Relaxed structures from a DFT study of these cases:
- a 2-atom Nb cluster on hydroxylated α-Al2O3(0001), with 15.3 bridging OH per nm²
- a single Nb adatom on hydroxylated α-Al2O3(0001), with 15.3 bridging OH per nm²
- a 3-atom Nb cluster on hydroxylated α-Al2O3(0001), with 15.3 bridging OH per nm²
- a 4-atom Nb cluster on hydroxylated α-Al2O3(0001), with 15.3 bridging OH per nm²
- a 5-atom Nb cluster on hydroxylated α-Al2O3(0001), with 15.3 bridging OH per nm²
- a 6-atom Nb cluster on hydroxylated α-Al2O3(0001), with 15.3 bridging OH per nm²

They can include metastable forms and reference structures, such as a clean host or a free molecule. Learned potentials proposed many of the starting structures, and made any amorphous part.

A slab (Al49H21Nb3O84, net moment 1 μB), relaxed in r2SCAN+rVV10 with the first 35 atoms held:
157
Lattice="12.5758 0 0 -6.2879 10.891 0 0 0 26" pbc="T T F"
Al 0.001 0 2
Al 8.085 1.556 2
Al 3.594 3.112 2
Al -0.897 4.668 2
Al 7.187 6.224 2
Al 2.696 7.78 2
Al -1.796 9.336 2
O 11.002 0.59 2.137
O 1.299 1.069 2.137
O 3.871 1.453 2.137
O 6.511 2.146 2.137
O 9.383 2.625 2.137
O -0.621 3.009 2.137
O 2.019 3.702 2.137
O 4.892 4.181 2.137
O 7.464 4.565 2.137
O -2.472 5.258 2.137
O 0.401 5.737 2.137
O 2.972 6.121 2.137
O 5.612 6.814 2.137
O -4.091 7.293 2.137
O -1.519 7.677 2.137
O 1.121 8.369 2.137
O 3.994 8.848 2.137
O 6.565 9.233 2.137
O -3.37 9.925 2.137
O -0.498 10.404 2.137
O 2.074 10.788 2.137
Al 5.39 1.038 3.002
Al 0.899 2.594 3.002
Al 8.984 4.149 3.002
Al 4.492 5.705 3.002
Al 0.001 7.261 3.002
Al -4.49 8.817 3.002
Al 3.594 10.373 3.002
Al 2.695 0.517 3.282
Al 10.78 2.073 3.282
Al 6.291 3.631 3.28
Al 1.796 5.189 3.279
Al -2.695 6.744 3.281
Al 5.392 8.299 3.283
Al 0.898 9.855 3.282
O 4.273 0.067 4.281
O 6.787 0.56 4.276
O 9.598 0.932 4.28
O -0.216 1.62 4.282
O 2.294 2.119 4.28
O 5.104 2.491 4.277
O 7.87 3.175 4.28
O 10.383 3.668 4.278
O 0.613 4.043 4.279
O 3.379 4.734 4.277
O 5.892 5.226 4.279
O 8.701 5.598 4.278
O -1.114 6.289 4.277
O 1.401 6.782 4.277
O 4.209 7.156 4.278
O 6.972 7.842 4.281
O -3.092 8.339 4.278
O -0.286 8.712 4.278
O 2.48 9.402 4.278
O 4.993 9.895 4.281
O -4.776 10.267 4.279
Al 3.594 3.113 5.137
Al -0.9 4.667 5.141
Al 2.697 7.784 5.149
Al 8.085 1.551 5.154
Al 7.194 6.221 5.154
Al -1.799 9.335 5.157
Al -6.286 10.889 5.158
Al 5.384 1.036 5.613
Al 0.894 2.588 5.61
Al 8.982 4.143 5.614
Al 4.501 5.709 5.601
Al -0.006 7.271 5.608
Al -4.491 8.814 5.616
Al 3.591 10.374 5.617
O 8.354 0.119 6.46
O 11.186 0.475 6.481
O 1.102 0.96 6.469
O 3.854 1.682 6.455
O 6.69 2.035 6.463
O 9.196 2.516 6.471
O -0.62 3.217 6.477
O 2.203 3.621 6.466
O 4.706 4.079 6.469
O 7.466 4.785 6.465
O -2.282 5.138 6.464
O 0.21 5.628 6.454
O 2.981 6.343 6.458
O 5.803 6.695 6.466
O 8.306 7.181 6.468
O -1.52 7.898 6.466
O 1.308 8.26 6.456
O 3.809 8.739 6.465
O 6.566 9.449 6.469
O -3.193 9.813 6.471
O -0.69 10.299 6.463
Al 1.795 5.232 7.347
Al 2.679 0.521 7.406
Al 10.769 2.058 7.41
Al 6.299 3.628 7.397
Al -2.682 6.736 7.395
Al 5.395 8.28 7.394
Al 0.892 9.852 7.391
Al 8.048 1.573 7.726
Al 3.599 3.115 7.688
Al -0.914 4.664 7.701
Al 7.18 6.237 7.726
Al 2.677 7.814 7.724
Al -1.826 9.366 7.731
Al 6.262 10.88 7.732
O 2.373 2.075 8.535
H 1.034 3.325 8.506
O 1.531 6.67 8.549
O 4.043 0 8.613
O 6.917 0.444 8.598
O 9.575 1.091 8.567
O 5.114 2.647 8.552
O 7.657 3.097 8.625
O -2.03 3.549 8.605
O 0.663 4.229 8.601
O 6.034 5.113 8.598
H 3.989 5.299 8.553
O 8.721 5.757 8.568
O -1.286 6.18 8.625
H -0.545 6.812 8.631
O 4.21 7.297 8.558
O 6.769 7.75 8.628
O -2.935 8.211 8.608
O -0.284 8.881 8.564
O 2.264 9.322 8.624
O 5.128 9.739 8.597
O -4.772 10.455 8.59
H 4.784 0.624 8.674
O -0.505 1.448 8.674
H 8.407 3.713 8.654
O 3.242 4.667 8.651
H 7.515 8.371 8.667
H 3.009 9.947 8.656
H 0.157 1.923 9.184
H 7.271 0.181 9.451
H 9.774 1.289 9.481
H 2.49 2.033 9.512
H 5.262 2.777 9.491
H -1.742 3.336 9.499
H 6.356 4.837 9.46
H 8.878 5.996 9.482
H 1.731 6.474 9.491
H 4.356 7.525 9.478
H -2.575 7.961 9.462
H -0.103 9.099 9.479
H 5.478 9.488 9.455
H -4.572 10.706 9.495
Nb 0.729 4.586 10.854
Nb 3.032 4.613 10.912
Nb 1.774 2.855 12.054

A slab (Al49H21Nb3O84, net moment 1 μB), relaxed in r2SCAN+rVV10 with the first 35 atoms held:
157
Lattice="12.5758 0 0 -6.2879 10.891 0 0 0 26" pbc="T T F"
Al 0.001 0 2
Al 8.085 1.556 2
Al 3.594 3.112 2
Al -0.897 4.668 2
Al 7.187 6.224 2
Al 2.696 7.78 2
Al -1.796 9.336 2
O 11.002 0.59 2.137
O 1.299 1.069 2.137
O 3.871 1.453 2.137
O 6.511 2.146 2.137
O 9.383 2.625 2.137
O -0.621 3.009 2.137
O 2.019 3.702 2.137
O 4.892 4.181 2.137
O 7.464 4.565 2.137
O -2.472 5.258 2.137
O 0.401 5.737 2.137
O 2.972 6.121 2.137
O 5.612 6.814 2.137
O -4.091 7.293 2.137
O -1.519 7.677 2.137
O 1.121 8.369 2.137
O 3.994 8.848 2.137
O 6.565 9.233 2.137
O -3.37 9.925 2.137
O -0.498 10.404 2.137
O 2.074 10.788 2.137
Al 5.39 1.038 3.002
Al 0.899 2.594 3.002
Al 8.984 4.149 3.002
Al 4.492 5.705 3.002
Al 0.001 7.261 3.002
Al -4.49 8.817 3.002
Al 3.594 10.373 3.002
Al 2.695 0.518 3.281
Al 10.782 2.076 3.279
Al 6.288 3.633 3.28
Al 1.798 5.188 3.282
Al -2.694 6.743 3.283
Al 5.39 8.297 3.282
Al 0.898 9.852 3.28
O 4.275 0.065 4.283
O 6.786 0.559 4.279
O 9.596 0.932 4.276
O -0.216 1.622 4.279
O 2.3 2.114 4.277
O 5.107 2.487 4.283
O 7.871 3.177 4.28
O 10.384 3.672 4.279
O 0.618 4.045 4.277
O 3.378 4.734 4.28
O 5.892 5.225 4.28
O 8.698 5.599 4.28
O -1.113 6.292 4.281
O 1.399 6.785 4.279
O 4.207 7.155 4.278
O 6.97 7.844 4.281
O -3.094 8.337 4.281
O -0.285 8.717 4.284
O 2.477 9.401 4.28
O 4.99 9.895 4.277
O -4.775 10.267 4.278
Al 8.085 1.554 5.132
Al -6.286 10.889 5.147
Al 3.59 3.113 5.154
Al -0.89 4.671 5.155
Al 7.186 6.224 5.158
Al 2.696 7.775 5.156
Al -1.801 9.332 5.158
Al 5.382 1.042 5.606
Al 0.905 2.597 5.609
Al 8.992 4.156 5.605
Al 4.487 5.709 5.615
Al -0.002 7.261 5.618
Al -4.499 8.813 5.618
Al 3.591 10.364 5.605
O 8.35 0.12 6.457
O 11.18 0.484 6.462
O 1.113 0.961 6.456
O 3.869 1.667 6.474
O 6.712 2.043 6.469
O 9.216 2.513 6.463
O -0.61 3.24 6.456
O 2.211 3.587 6.465
O 4.707 4.064 6.459
O 7.467 4.779 6.466
O -2.282 5.149 6.462
O 0.22 5.633 6.47
O 2.97 6.345 6.469
O 5.795 6.7 6.468
O 8.295 7.181 6.47
O -1.519 7.906 6.471
O 1.301 8.263 6.47
O 3.801 8.738 6.459
O 6.553 9.456 6.46
O -3.189 9.812 6.471
O -0.694 10.317 6.484
Al 2.677 0.512 7.396
Al 10.828 2.092 7.382
Al 6.285 3.641 7.361
Al 1.807 5.181 7.404
Al -2.694 6.736 7.4
Al 5.38 8.3 7.402
Al 0.873 9.846 7.386
Al -0.011 0.02 7.715
Al 8.14 1.556 7.68
Al 3.587 3.119 7.73
Al -0.909 4.693 7.734
Al 7.158 6.248 7.741
Al 2.671 7.807 7.734
Al -1.835 9.347 7.738
H 9.856 0.105 8.482
H 6.143 1.079 8.494
H 8.496 3.767 8.5
O 2.265 9.374 8.535
O 6.939 0.527 8.644
O 9.651 1.06 8.603
O -0.407 1.545 8.605
O 2.444 2.003 8.595
O 5.162 2.6 8.557
O 7.765 3.117 8.614
O 10.508 3.548 8.554
O 0.627 4.21 8.569
O 3.186 4.638 8.621
O 6.022 5.088 8.567
O 8.702 5.752 8.561
O -1.326 6.204 8.631
O 1.549 6.667 8.612
O 4.204 7.345 8.585
O 6.74 7.767 8.627
O -2.962 8.207 8.601
O -0.298 8.928 8.593
O 5.103 9.819 8.568
O -4.79 10.421 8.559
H 0.338 2.168 8.656
H 3.931 5.261 8.657
H -0.575 6.818 8.683
H 7.486 8.389 8.673
O -2.317 10.823 8.668
H 4.569 0.627 8.949
H 2.685 1.805 9.503
H 5.363 2.776 9.508
H 10.654 3.308 9.478
H 0.78 4.418 9.491
H 6.159 4.872 9.499
H 8.871 5.918 9.49
H 1.892 6.408 9.471
H 4.379 7.57 9.5
H -2.624 7.951 9.463
H -0.128 9.19 9.506
H 2.227 9.592 9.491
H 5.3 9.619 9.487
H -4.595 10.61 9.476
Nb 9.472 1.083 10.848
Nb 7.161 0.682 10.927
Nb 7.794 2.906 10.861

A slab (Al49H21Nb3O84, net moment 1 μB), relaxed in r2SCAN+rVV10 with the first 35 atoms held:
157
Lattice="12.5758 0 0 -6.2879 10.891 0 0 0 26" pbc="T T F"
Al 0.001 0 2
Al 8.085 1.556 2
Al 3.594 3.112 2
Al -0.897 4.668 2
Al 7.187 6.224 2
Al 2.696 7.78 2
Al -1.796 9.336 2
O 11.002 0.59 2.137
O 1.299 1.069 2.137
O 3.871 1.453 2.137
O 6.511 2.146 2.137
O 9.383 2.625 2.137
O -0.621 3.009 2.137
O 2.019 3.702 2.137
O 4.892 4.181 2.137
O 7.464 4.565 2.137
O -2.472 5.258 2.137
O 0.401 5.737 2.137
O 2.972 6.121 2.137
O 5.612 6.814 2.137
O -4.091 7.293 2.137
O -1.519 7.677 2.137
O 1.121 8.369 2.137
O 3.994 8.848 2.137
O 6.565 9.233 2.137
O -3.37 9.925 2.137
O -0.498 10.404 2.137
O 2.074 10.788 2.137
Al 5.39 1.038 3.002
Al 0.899 2.594 3.002
Al 8.984 4.149 3.002
Al 4.492 5.705 3.002
Al 0.001 7.261 3.002
Al -4.49 8.817 3.002
Al 3.594 10.373 3.002
Al 2.699 0.519 3.28
Al 10.779 2.076 3.279
Al 6.288 3.631 3.282
Al 1.798 5.186 3.283
Al -2.692 6.742 3.282
Al 5.389 8.298 3.279
Al 0.898 9.856 3.282
O 4.278 0.062 4.28
O 6.785 0.562 4.275
O 9.594 0.934 4.275
O -0.21 1.623 4.273
O 2.301 2.115 4.277
O 5.104 2.491 4.28
O 7.864 3.183 4.28
O 10.384 3.67 4.276
O 0.616 4.043 4.284
O 3.375 4.735 4.285
O 5.887 5.23 4.282
O 8.7 5.601 4.281
O -1.109 6.285 4.283
O 1.403 6.781 4.288
O 4.204 7.155 4.283
O 6.971 7.843 4.281
O -3.088 8.334 4.279
O -0.279 8.708 4.285
O 2.476 9.403 4.279
O 4.99 9.895 4.269
O -4.77 10.267 4.272
Al -6.286 10.889 5.125
Al 8.077 1.56 5.155
Al 3.596 3.11 5.159
Al -0.898 4.664 5.157
Al 7.187 6.223 5.153
Al 2.694 7.788 5.155
Al -1.789 9.333 5.157
Al 5.392 1.035 5.615
Al 0.905 2.589 5.609
Al 8.974 4.154 5.611
Al 4.485 5.705 5.611
Al 0.01 7.253 5.621
Al -4.479 8.813 5.606
Al 3.58 10.389 5.604
O 11.206 0.5 6.436
O 9.192 2.522 6.444
O 3.807 8.745 6.444
O 6.568 9.46 6.435
O 8.343 0.131 6.451
O 1.133 0.961 6.462
O 3.875 1.659 6.471
O 6.688 2.044 6.47
O -0.618 3.211 6.473
O 2.21 3.575 6.469
O 4.695 4.081 6.472
O 7.451 4.809 6.467
O -2.284 5.132 6.468
O 0.219 5.619 6.484
O 2.977 6.338 6.495
O 5.786 6.715 6.476
O 8.303 7.186 6.47
O -1.51 7.871 6.474
O 1.315 8.256 6.488
O -3.172 9.791 6.463
O -0.682 10.294 6.472
Al 5.389 8.326 7.35
Al 2.73 0.482 7.406
Al 10.76 2.069 7.379
Al 6.282 3.657 7.383
Al 1.805 5.161 7.397
Al -2.686 6.714 7.403
Al 0.902 9.883 7.405
Al 0.035 0.03 7.668
Al 8.086 1.601 7.732
Al 3.581 3.077 7.739
Al -0.921 4.635 7.736
Al 7.176 6.279 7.73
Al 2.706 7.784 7.731
Al -1.791 9.293 7.734
H 4.211 10.276 8.428
O 9.631 1.09 8.508
O 2.3 9.331 8.547
O 5.094 9.851 8.506
O -4.762 10.392 8.537
O 6.895 0.527 8.616
O 2.454 1.952 8.605
O 5.134 2.807 8.627
O 7.661 3.144 8.589
O 10.512 3.522 8.576
H 8.414 3.756 8.634
O 0.633 4.193 8.566
O 3.142 4.605 8.64
O 5.966 5.217 8.61
O 8.691 5.764 8.576
O 1.531 6.686 8.641
O 6.758 7.831 8.602
O -2.926 8.181 8.605
H 7.509 8.452 8.624
O -0.25 9.007 8.637
O -2.219 10.809 8.63
H 4.906 0.393 8.695
O -0.387 1.511 8.68
H 0.361 2.142 8.66
H 3.992 5.054 8.713
O -1.335 6.138 8.655
H -0.512 6.637 8.695
O 4.242 7.487 8.67
H 5.558 2.005 8.942
H 4.658 6.638 8.864
H 0.195 8.206 8.924
H 6.236 4.824 9.447
H 7.157 0.23 9.497
H 9.847 1.085 9.487
H 2.743 1.71 9.489
H 10.653 3.25 9.491
H 0.805 4.337 9.496
H 8.869 5.975 9.492
H 1.897 6.419 9.491
H -2.603 7.974 9.485
H 2.506 9.587 9.469
H -4.698 10.577 9.486
Nb 5.263 9.412 10.652
Nb 12.006 0.885 11.03
Nb 10.103 0.039 11.88

A slab (Al49H21Nb3O84, net moment 1 μB), relaxed in r2SCAN+rVV10 with the first 35 atoms held:
157
Lattice="12.5758 0 0 -6.2879 10.891 0 0 0 26" pbc="T T F"
Al 0.001 0 2
Al 8.085 1.556 2
Al 3.594 3.112 2
Al -0.897 4.668 2
Al 7.187 6.224 2
Al 2.696 7.78 2
Al -1.796 9.336 2
O 11.002 0.59 2.137
O 1.299 1.069 2.137
O 3.871 1.453 2.137
O 6.511 2.146 2.137
O 9.383 2.625 2.137
O -0.621 3.009 2.137
O 2.019 3.702 2.137
O 4.892 4.181 2.137
O 7.464 4.565 2.137
O -2.472 5.258 2.137
O 0.401 5.737 2.137
O 2.972 6.121 2.137
O 5.612 6.814 2.137
O -4.091 7.293 2.137
O -1.519 7.677 2.137
O 1.121 8.369 2.137
O 3.994 8.848 2.137
O 6.565 9.233 2.137
O -3.37 9.925 2.137
O -0.498 10.404 2.137
O 2.074 10.788 2.137
Al 5.39 1.038 3.002
Al 0.899 2.594 3.002
Al 8.984 4.149 3.002
Al 4.492 5.705 3.002
Al 0.001 7.261 3.002
Al -4.49 8.817 3.002
Al 3.594 10.373 3.002
Al 2.695 0.519 3.28
Al 10.78 2.074 3.28
Al 6.29 3.631 3.281
Al 1.798 5.187 3.281
Al -2.696 6.742 3.281
Al 5.391 8.298 3.281
Al 0.898 9.855 3.282
O 4.278 0.065 4.279
O 6.79 0.559 4.279
O 9.597 0.932 4.277
O -0.216 1.621 4.278
O 2.297 2.115 4.274
O 5.107 2.488 4.277
O 7.869 3.178 4.28
O 10.382 3.671 4.274
O 0.614 4.048 4.277
O 3.376 4.735 4.282
O 5.89 5.227 4.277
O 8.699 5.6 4.277
O -1.113 6.293 4.284
O 1.398 6.786 4.287
O 4.206 7.155 4.279
O 6.971 7.844 4.278
O -3.089 8.336 4.278
O -0.281 8.712 4.288
O 2.473 9.397 4.288
O 4.989 9.894 4.277
O -4.776 10.267 4.275
Al 3.596 3.109 5.149
Al -0.901 4.667 5.142
Al 2.699 7.776 5.15
Al -1.796 9.336 5.148
Al 8.088 1.558 5.153
Al 7.187 6.221 5.153
Al -6.287 10.889 5.153
Al 5.39 1.041 5.613
Al 0.895 2.588 5.606
Al 8.981 4.152 5.615
Al 4.492 5.703 5.613
Al -0.007 7.263 5.624
Al -4.498 8.816 5.609
Al 3.596 10.377 5.612
O 8.366 0.126 6.463
O 11.187 0.478 6.466
O 1.11 0.961 6.458
O 3.866 1.675 6.458
O 6.699 2.033 6.468
O 9.203 2.521 6.465
O -0.622 3.23 6.454
O 2.204 3.584 6.458
O 4.706 4.071 6.462
O 7.46 4.79 6.463
O -2.284 5.152 6.459
O 0.22 5.636 6.476
O 2.964 6.347 6.471
O 5.794 6.702 6.464
O 8.295 7.186 6.46
O -1.516 7.903 6.49
O 1.282 8.249 6.523
O 3.805 8.741 6.461
O 6.561 9.457 6.457
O -3.189 9.818 6.451
O -0.68 10.301 6.476
Al 2.684 0.523 7.388
Al 10.785 2.068 7.404
Al 6.291 3.629 7.393
Al 1.803 5.159 7.372
Al -2.716 6.74 7.398
Al 5.405 8.302 7.395
Al 0.915 9.884 7.383
Al 12.555 0.021 7.729
Al 8.077 1.599 7.728
Al 3.577 3.118 7.722
Al -0.903 4.656 7.696
Al 7.156 6.241 7.728
Al 2.708 7.81 7.716
Al -1.856 9.355 7.707
O 6.967 0.46 8.627
H 4.777 0.649 8.626
O 9.607 1.103 8.575
O -0.42 1.541 8.621
O 2.429 2.008 8.588
O 5.116 2.64 8.56
O 7.659 3.111 8.623
O -2.042 3.557 8.594
O 0.635 4.236 8.569
O 3.198 4.656 8.604
O 6.017 5.112 8.598
H 3.987 5.228 8.61
O 8.687 5.776 8.587
O -1.317 6.183 8.588
O 4.233 7.332 8.565
O 6.765 7.768 8.618
O -2.952 8.22 8.598
O 2.26 9.311 8.623
O 5.133 9.784 8.6
O -4.766 10.433 8.556
O -2.233 10.889 8.607
H 0.329 2.158 8.669
H 8.398 3.742 8.671
O 1.66 6.641 8.713
H 7.529 8.369 8.653
O -0.329 9.028 8.706
H 3.01 9.926 8.699
H 2.236 6.208 9.367
H -0.378 9.702 9.402
H 7.389 0.199 9.451
H 9.784 1.348 9.483
H 2.733 1.763 9.464
H 5.295 2.844 9.478
H -1.724 3.347 9.477
H 0.717 4.484 9.502
H 6.361 4.859 9.458
H -1.662 5.999 9.526
H 8.809 6.026 9.512
H 4.391 7.551 9.484
H -2.678 8.033 9.517
H 5.48 9.521 9.456
H -4.573 10.612 9.476
Nb 0.037 7.323 10.107
Nb -1.342 6.374 11.995
Nb 0.368 7.47 12.594

A slab (Al49H21Nb3O84, net moment 1 μB), relaxed in r2SCAN+rVV10 with the first 35 atoms held:
157
Lattice="12.5758 0 0 -6.2879 10.891 0 0 0 26" pbc="T T F"
Al 0.001 0 2
Al 8.085 1.556 2
Al 3.594 3.112 2
Al -0.897 4.668 2
Al 7.187 6.224 2
Al 2.696 7.78 2
Al -1.796 9.336 2
O 11.002 0.59 2.137
O 1.299 1.069 2.137
O 3.871 1.453 2.137
O 6.511 2.146 2.137
O 9.383 2.625 2.137
O -0.621 3.009 2.137
O 2.019 3.702 2.137
O 4.892 4.181 2.137
O 7.464 4.565 2.137
O -2.472 5.258 2.137
O 0.401 5.737 2.137
O 2.972 6.121 2.137
O 5.612 6.814 2.137
O -4.091 7.293 2.137
O -1.519 7.677 2.137
O 1.121 8.369 2.137
O 3.994 8.848 2.137
O 6.565 9.233 2.137
O -3.37 9.925 2.137
O -0.498 10.404 2.137
O 2.074 10.788 2.137
Al 5.39 1.038 3.002
Al 0.899 2.594 3.002
Al 8.984 4.149 3.002
Al 4.492 5.705 3.002
Al 0.001 7.261 3.002
Al -4.49 8.817 3.002
Al 3.594 10.373 3.002
Al 2.695 0.521 3.279
Al 10.78 2.075 3.282
Al 6.29 3.631 3.281
Al 1.797 5.187 3.282
Al -2.694 6.741 3.28
Al 5.389 8.297 3.283
Al 0.901 9.855 3.28
O 4.273 0.068 4.275
O 6.791 0.562 4.273
O 9.6 0.932 4.278
O -0.214 1.62 4.282
O 2.298 2.112 4.282
O 5.104 2.489 4.28
O 7.872 3.18 4.279
O 10.383 3.672 4.276
O 0.616 4.043 4.279
O 3.377 4.732 4.281
O 5.889 5.225 4.28
O 8.698 5.606 4.282
O -1.114 6.288 4.279
O 1.399 6.782 4.277
O 4.208 7.154 4.282
O 6.971 7.845 4.285
O -3.095 8.342 4.279
O -0.283 8.712 4.275
O 2.48 9.4 4.279
O 4.993 9.891 4.279
O -4.775 10.266 4.286
Al -1.793 9.34 5.132
Al 8.091 1.555 5.153
Al 3.593 3.113 5.156
Al -0.896 4.665 5.152
Al 7.183 6.221 5.156
Al 2.695 7.778 5.154
Al 6.281 10.888 5.155
Al 5.401 1.049 5.602
Al 0.894 2.593 5.614
Al 8.981 4.147 5.612
Al 4.485 5.702 5.618
Al 0.004 7.26 5.61
Al -4.496 8.823 5.608
Al 3.59 10.373 5.617
O -1.535 7.895 6.444
O -0.674 10.308 6.441
O 8.364 0.121 6.466
O 11.193 0.473 6.467
O 1.113 0.95 6.465
O 3.876 1.665 6.472
O 6.705 2.047 6.451
O 9.208 2.519 6.465
O -0.62 3.232 6.467
O 2.203 3.583 6.469
O 4.704 4.069 6.47
O 7.467 4.797 6.467
O -2.29 5.145 6.461
O 0.213 5.631 6.466
O 2.964 6.337 6.466
O 5.797 6.699 6.473
O 8.295 7.207 6.487
O 1.312 8.257 6.461
O 3.803 8.74 6.468
O 6.563 9.443 6.479
O -3.17 9.823 6.479
Al 2.69 0.525 7.363
Al 10.793 2.069 7.402
Al 6.295 3.627 7.392
Al 1.793 5.179 7.397
Al -2.698 6.736 7.371
Al 5.363 8.284 7.397
Al 0.916 9.855 7.416
Al 12.565 0.003 7.73
Al 8.083 1.584 7.723
Al 3.571 3.128 7.737
Al -0.925 4.693 7.725
Al 7.162 6.241 7.736
Al 2.658 7.794 7.727
Al -1.71 9.341 7.678
H 4.885 0.661 8.528
H -3.715 8.879 8.52
O -0.23 8.896 8.537
O 6.924 0.479 8.552
O 9.617 1.102 8.567
O -0.404 1.526 8.624
O 2.43 1.973 8.571
O 5.116 2.644 8.563
O 7.669 3.102 8.621
O -2.046 3.561 8.607
O 0.609 4.224 8.58
O 3.16 4.644 8.632
O 6.036 5.1 8.603
O 8.715 5.814 8.571
O -1.341 6.245 8.592
O 1.533 6.667 8.619
H -0.579 6.848 8.602
O 4.185 7.307 8.563
O -2.925 8.311 8.646
O 2.279 9.314 8.646
O 5.137 9.778 8.602
O -4.723 10.37 8.57
O 4.158 0.008 8.653
H 0.341 2.149 8.655
H 8.422 3.714 8.658
H 3.91 5.262 8.663
O 6.673 7.715 8.671
H 3.026 9.935 8.688
H 7.27 8.435 8.884
H 7.036 0.304 9.495
H 9.763 1.316 9.489
H 2.603 1.75 9.494
H 5.291 2.828 9.486
H -1.699 3.309 9.465
H 0.755 4.487 9.49
H 6.386 4.832 9.456
H 8.934 6.018 9.484
H 1.903 6.386 9.461
H 4.384 7.51 9.477
H 5.391 9.572 9.503
H -4.531 10.555 9.517
Nb -0.148 8.91 10.522
Nb -2.534 8.368 10.834
Nb -1.937 10.586 10.866
H -0.14 10.411 11.747

A slab (Al49H21Nb3O84, net moment 1 μB), relaxed in PBEsol with the first 35 atoms held:
157
Lattice="12.5758 0 0 -6.2879 10.891 0 0 0 26" pbc="T T F"
Al 0.001 0 2
Al 8.085 1.556 2
Al 3.594 3.112 2
Al -0.897 4.668 2
Al 7.187 6.224 2
Al 2.696 7.78 2
Al -1.796 9.336 2
O 11.002 0.59 2.137
O 1.299 1.069 2.137
O 3.871 1.453 2.137
O 6.511 2.146 2.137
O 9.383 2.625 2.137
O -0.621 3.009 2.137
O 2.019 3.702 2.137
O 4.892 4.181 2.137
O 7.464 4.565 2.137
O -2.472 5.258 2.137
O 0.401 5.737 2.137
O 2.972 6.121 2.137
O 5.612 6.814 2.137
O -4.091 7.293 2.137
O -1.519 7.677 2.137
O 1.121 8.369 2.137
O 3.994 8.848 2.137
O 6.565 9.233 2.137
O -3.37 9.925 2.137
O -0.498 10.404 2.137
O 2.074 10.788 2.137
Al 5.39 1.038 3.002
Al 0.899 2.594 3.002
Al 8.984 4.149 3.002
Al 4.492 5.705 3.002
Al 0.001 7.261 3.002
Al -4.49 8.817 3.002
Al 3.594 10.373 3.002
Al 2.695 0.518 3.293
Al 10.782 2.076 3.291
Al 6.288 3.633 3.292
Al 1.798 5.188 3.294
Al -2.694 6.743 3.295
Al 5.39 8.297 3.294
Al 0.898 9.851 3.292
O 4.274 0.067 4.292
O 6.785 0.557 4.288
O 9.599 0.931 4.284
O -0.216 1.624 4.288
O 2.299 2.112 4.286
O 5.11 2.487 4.292
O 7.871 3.179 4.288
O 10.384 3.67 4.288
O 0.622 4.045 4.286
O 3.378 4.735 4.291
O 5.891 5.222 4.291
O 8.702 5.599 4.289
O -1.113 6.294 4.291
O 1.398 6.782 4.289
O 4.21 7.154 4.287
O 6.968 7.845 4.291
O -3.095 8.335 4.29
O -0.283 8.717 4.293
O 2.476 9.402 4.29
O 4.989 9.893 4.286
O -4.773 10.266 4.287
Al 8.087 1.554 5.144
Al 3.592 3.112 5.167
Al -0.888 4.672 5.169
Al 7.187 6.223 5.173
Al 2.697 7.775 5.171
Al -1.802 9.332 5.171
Al -6.287 10.889 5.159
Al 5.385 1.042 5.618
Al 0.907 2.597 5.621
Al 8.995 4.155 5.617
Al 4.487 5.708 5.628
Al -0.002 7.261 5.631
Al -4.501 8.812 5.631
Al 3.591 10.363 5.618
O 8.348 0.118 6.472
O 11.18 0.487 6.479
O 1.115 0.96 6.472
O 3.87 1.666 6.492
O 6.718 2.044 6.484
O 9.221 2.509 6.478
O -0.608 3.244 6.474
O 2.215 3.586 6.485
O 4.71 4.06 6.479
O 7.472 4.778 6.485
O -2.278 5.151 6.48
O 0.223 5.633 6.49
O 2.971 6.346 6.488
O 5.795 6.697 6.49
O 8.295 7.18 6.489
O -1.519 7.907 6.49
O 1.301 8.262 6.49
O 3.801 8.736 6.478
O 6.55 9.458 6.479
O -3.19 9.81 6.488
O -0.697 10.316 6.501
Al 2.677 0.509 7.415
Al 10.833 2.095 7.404
Al 6.293 3.64 7.378
Al 1.812 5.18 7.425
Al -2.694 6.737 7.421
Al 5.378 8.3 7.426
Al 0.868 9.846 7.407
Al -0.01 0.025 7.739
Al 8.151 1.548 7.705
Al 3.591 3.116 7.758
Al -0.908 4.696 7.763
Al 7.155 6.248 7.772
Al 2.666 7.811 7.765
Al -1.838 9.347 7.766
H 9.894 0.08 8.517
H 6.133 1.149 8.507
H 8.548 3.764 8.524
O 9.66 1.049 8.641
O -0.397 1.557 8.632
O 2.437 2 8.629
O 5.179 2.567 8.585
O 7.791 3.117 8.646
O 10.491 3.551 8.576
O 0.632 4.193 8.597
O 6.015 5.076 8.601
O 8.706 5.74 8.589
O 1.545 6.66 8.649
O 4.205 7.335 8.616
O -2.968 8.203 8.638
O -0.296 8.92 8.627
O 2.262 9.388 8.563
O 5.081 9.831 8.591
O -4.789 10.399 8.583
O 6.917 0.542 8.664
H 0.357 2.193 8.672
O 3.197 4.643 8.653
H 3.963 5.265 8.674
O -1.319 6.214 8.665
H -0.554 6.836 8.703
O 6.74 7.777 8.658
H 7.494 8.413 8.693
O -2.321 10.83 8.701
H 4.591 0.651 8.927
H 2.734 1.766 9.523
H 5.423 2.746 9.546
H 10.614 3.267 9.505
H 0.785 4.436 9.52
H 6.206 4.813 9.53
H 8.871 5.934 9.524
H 1.947 6.37 9.485
H 4.389 7.589 9.532
H -2.569 7.913 9.475
H -0.112 9.235 9.536
H 5.276 9.638 9.524
H 2.213 9.657 9.524
H -4.585 10.621 9.502
Nb 9.45 1.073 10.841
Nb 7.802 2.895 10.84
Nb 7.126 0.668 10.886
